Calculated properties

Ag2GeO2 (space group C2/c), +3% uniaxial strain along [001]
functional: GGA-PBEsol
longest O–neighbour distance in the first coordination sphere: 2.251 Å
mean transverse normal strain: -0.497 %